Calculated properties

gaseous Mn(EtCp)(OH) (name: (ethylcyclopentadienyl)(hydroxo)manganese) was studied in binary-encounter-Bethe (BEB) theory on Hartree-Fock orbitals with an ωB97M-V threshold (remark: not checked against measurements; its ionization threshold is unsure), where its σ<sub>ion</sub> (total, electron impact, 50 eV) equals 18.8 Å², its σ<sub>ion</sub> (total, electron impact, 70 eV) equals 20.3 Å², its σ<sub>ion</sub> (total, electron impact, 100 eV) equals 20.1 Å², its σ<sub>ion</sub> (total, electron impact, 200 eV) equals 16.4 Å², its σ<sub>ion</sub> (total, electron impact, 500 eV) equals 9.93 Å² and its σ<sub>ion</sub> (total, electron impact, 1000 eV) equals 6.10 Å².
gaseous SiMe(NH2)2 (name: diamido(methyl)silicon) was studied in binary-encounter-Bethe (BEB) theory on G0W0 levels//ωB97X-D3(BJ) (remark: not checked against measurements), where its σ<sub>ion</sub> (total, electron impact, 50 eV) equals 12.2 Å², its σ<sub>ion</sub> (total, electron impact, 70 eV) equals 12.7 Å², its σ<sub>ion</sub> (total, electron impact, 100 eV) equals 12.1 Å², its σ<sub>ion</sub> (total, electron impact, 200 eV) equals 9.46 Å², its σ<sub>ion</sub> (total, electron impact, 500 eV) equals 5.47 Å² and its σ<sub>ion</sub> (total, electron impact, 1000 eV) equals 3.29 Å².
Within binary-encounter-Bethe (BEB) theory on G0W0 levels//ωB97X-D3(BJ), gaseous Y(SH)2 (name: bis(sulfanyl)yttrium) (remark: not checked against measurements) is found to have a σ<sub>ion</sub> (total, electron impact, 50 eV) of 14.6 Å², a σ<sub>ion</sub> (total, electron impact, 70 eV) of 14.5 Å², a σ<sub>ion</sub> (total, electron impact, 100 eV) of 13.3 Å², a σ<sub>ion</sub> (total, electron impact, 200 eV) of 9.78 Å², a σ<sub>ion</sub> (total, electron impact, 500 eV) of 5.43 Å² and a σ<sub>ion</sub> (total, electron impact, 1000 eV) of 3.22 Å².
gaseous Ir(MeCp)(CO) (name: carbonyl(methylcyclopentadienyl)iridium) was studied in binary-encounter-Bethe (BEB) theory on G0W0 levels//ωB97X-D3(BJ) (remark: not checked against measurements; a ground state's spin is unsure), where its σ<sub>ion</sub> (total, electron impact, 50 eV) equals 24.1 Å², its σ<sub>ion</sub> (total, electron impact, 70 eV) equals 25.3 Å², its σ<sub>ion</sub> (total, electron impact, 100 eV) equals 24.6 Å², its σ<sub>ion</sub> (total, electron impact, 200 eV) equals 19.6 Å², its σ<sub>ion</sub> (total, electron impact, 500 eV) equals 11.6 Å² and its σ<sub>ion</sub> (total, electron impact, 1000 eV) equals 7.03 Å².
gaseous IrCp(CO)(PMe3) (name: carbonyl(cyclopentadienyl)(trimethylphosphine)iridium) was studied in binary-encounter-Bethe (BEB) theory on G0W0 levels//ωB97X-D3(BJ) (remark: not checked against measurements), where its σ<sub>ion</sub> (total, electron impact, 50 eV) equals 35.9 Å², its σ<sub>ion</sub> (total, electron impact, 70 eV) equals 37.4 Å², its σ<sub>ion</sub> (total, electron impact, 100 eV) equals 36.0 Å², its σ<sub>ion</sub> (total, electron impact, 200 eV) equals 28.3 Å², its σ<sub>ion</sub> (total, electron impact, 500 eV) equals 16.5 Å² and its σ<sub>ion</sub> (total, electron impact, 1000 eV) equals 9.97 Å².